Computed values

## Cs3Sb2I6Br3 (space group #164)
r2SCAN+rVV10 results
volume: 42 Å³/atom

## RhNi2Te2 (space group #11)
r²SCAN results
largest local spin moment inside an integration sphere: 0.41 Bohr magnetons

## GeOF2 (space group #52)
r2SCAN+rVV10 results
mean atoms-in-molecules (AIM) charge on Ge: 2.62 e
mean atoms-in-molecules (AIM) charge on O: -1.24 e
mean atoms-in-molecules (AIM) charge on F: -0.69 e

## Sn3BiSe6 (space group #11)
r2SCAN+rVV10 results
EFG Vzz (Bi): -11.1 ×10²¹ V/m²
asymmetry parameter of the electric field gradient at Bi: 0.40
unsigned quadrupole coupling constant (QCC) of Bi: 113 MHz
highest nuclear quadrupole resonance frequency of bismuth: 18.6 MHz

## VK2Br2F4 (space group #69)
r2SCAN+U results
V–F nearest-neighbor distance: 1.83 Å
V–Br nearest-neighbor distance: 2.53 Å
K–F nearest-neighbor distance: 2.69 Å

## BaGeP2 (space group #122)
r2SCAN+rVV10 results
incompressibility: 54 GPa

## InNbZr6 (space group #200)
r²SCAN results
incompressibility: 101 GPa

## La12Ag5In (space group Immm)
r²SCAN results
formation energy: -0.2 eV/atom

## BaInAsO (space group Pmc21)
r2SCAN+rVV10 results
EFG Vzz (O): 7.70 ×10²¹ V/m²
asymmetry parameter of the electric field gradient at O: 0.72
unsigned quadrupole coupling constant (QCC) of O: 4.77 MHz
highest nuclear quadrupole resonance frequency of oxygen: 1.32 MHz

## SnP2O6 (space group C2221)
r²SCAN results
mean atoms-in-molecules (AIM) charge on Sn: 1.58 e
mean atoms-in-molecules (AIM) charge on P: 3.87 e
mean atoms-in-molecules (AIM) charge on O: -1.55 e

## YMn6Al6 (space group Imm2)
r²SCAN results
volume: 16 Å³/atom

## Y8PTe3Se3 (space group #166)
r2SCAN+rVV10 results
mean atoms-in-molecules (AIM) charge on Y: 1.56 e
mean atoms-in-molecules (AIM) charge on P: -2.24 e
mean atoms-in-molecules (AIM) charge on Te: -1.59 e
mean atoms-in-molecules (AIM) charge on Se: -1.82 e

## Ag2Pd3 (space group #166)
r²SCAN results
remark: metallic, and in good metals electrons carry most of the heat
Pugh's ductility index (B/G): 3.04
longitudinal wave velocity: 4.34 km s⁻¹
sound velocity vT (shear mode): 2.08 km s⁻¹
average sound velocity: 2.34 km s⁻¹
characteristic Debye temperature Θ: 277 K
κL,min: 0.75 W m⁻¹ K⁻¹

## praseodymium monoxide (PrO) (space group #225)
r²SCAN results
bare plasma frequency ωpl: 7.54 eV
rms Fermi velocity ⟨v_F²⟩^(1/2): 9.65 ×10⁵ m/s
ρ0λ product: 8.55 ×10⁻¹⁶ Ω m²

## CrSI (space group Pmmn)
HSE06 results
calculated band gap: 1.4 eV

## MgBa2Cl6 (space group #14)
r2SCAN+rVV10 shifted to the HSE06 gap results
static refractive index n(0): 1.74
high-frequency dielectric constant ε∞: 3.04
index of refraction at 589 nm: 1.77
optical anisotropy Δn in the long-wavelength limit: 0.015
birefringence at a wavelength of 589 nm: 0.015
νd: 46
measured: MgBa2Cl6 (phase not stated): refractive index 1.726 (at 589 nm, greatest principal value)

## TlCrO4F (space group C2/m)
r²SCAN results
occupation n_6s per Tl atom: 0.6
mean energy of the filled thallium 6s states measured from the valence band edge: -5.60 eV
occupation n_6p per Tl atom: 0.6
mean energy of the filled thallium 6p states measured from the valence band edge: -3.42 eV
occupation n_3d per Cr atom: 3.9
mean energy of the filled chromium 3d states measured from the valence band edge: -3.42 eV

## Co4B6O13 (space group #217)
r2SCAN+U results
incompressibility: 197 GPa

## ZnZrF6 (space group R-3)
r²SCAN results
electron effective mass m*: 5.00 m_0

## Pd6AuZn2 (space group Fmmm)
r²SCAN results
calculated band gap including spin-orbit coupling: 0.00 eV

## NaKRb2Cl4 (space group #74)
r2SCAN+rVV10 results
volume: 30 Å³/atom

## C3H7NO5 (space group P21/c)
r2SCAN + spin-orbit coupling results
r2SCAN+SOC band gap: 5.29 eV

## Pd2Ba3Sb3 (space group #63)
r2SCAN+rVV10 results
volume: 31 Å³/atom

## PdF5 (space group C2/c)
r2SCAN+rVV10 results
effective density of states for holes at T = 300 K: 7.7e+20 cm^-3
valence-band separation Ev1 − Ev2 within the VBM spin channel: 0.00 eV
energy separation between the spin-up and spin-down valence-band maxima: 0.19 eV

## ZnIrTa (space group #63)
r²SCAN results
single-crystal elastic constant C44: 63.5 GPa
single-crystal elastic constant C55: 113 GPa
single-crystal elastic constant C66: 95.5 GPa

## RhCa2P (space group #160)
r2SCAN+rVV10 results
real part ε1 of the complex permittivity for 633 nm light: -2.4
absorptive part ε2 of the complex permittivity for 633 nm light: 4.7

## Sr2Pd4GeSb3 (space group P-4m2)
r²SCAN results
g(EF): 0.52 per eV per atom

## Bi2Pd2ZrMg (space group #122)
r²SCAN results
imaginary dielectric function ε2 (interband only) at 0.5 eV: 14
imaginary dielectric function ε2 (interband only) at 0.75 eV: 13
imaginary dielectric function ε2 (interband only) at 1 eV: 12
imaginary dielectric function ε2 (interband only) at 1.25 eV: 15
imaginary dielectric function ε2 (interband only) at 1.5 eV: 18
imaginary dielectric function ε2 (interband only) at 2 eV: 21

## Fe5V4Ti (space group #123)
r²SCAN results
magnetic moment on the titanium atom: -0.80 Bohr magnetons

## CaTiMoP3O12 (space group #161)
r2SCAN+U results
mean Bader atomic volume of calcium: 13.3 Å3
mean Bader atomic volume of titanium: 7.1 Å3
mean Bader atomic volume of molybdenum: 12.0 Å3
mean Bader atomic volume of phosphorus: 2.8 Å3
mean Bader atomic volume of oxygen: 16.2 Å3

## Ra2NpS4 (space group Pbam)
r2SCAN+rVV10 results
formation energy: -2.1 eV/atom

## Zn3Pt4ScSr2 (space group #115)
r²SCAN results
unsigned quadrupole coupling constant (QCC) of Sc: 9.88 MHz
highest nuclear quadrupole resonance frequency of scandium: 2.12 MHz